First-principles data

We ran DFT-r2SCAN on NiAs-type CuSn (P63/mmc, No. 194) (remark: doubtful: it includes the strain energy of another functional's geometry) and found that its enthalpy of formation is 0.01 eV atom⁻¹.
When AlGaInO6Sc (Cm, No. 8) is calculated with DFT-PBE, the enthalpy of formation is -2.48 eV atom⁻¹.
When CaMg4Y (P-6m2, No. 187) is calculated with WC, the enthalpy of formation is -0.11 eV atom⁻¹.
As measured, CoSi2 (Fm-3m) has a formation enthalpy of -99 kJ/mol (298 K). When fluorite-type CoSi2 (Fm-3m) is calculated with DFT-r2SCAN, the enthalpy of formation is -0.42 eV atom⁻¹.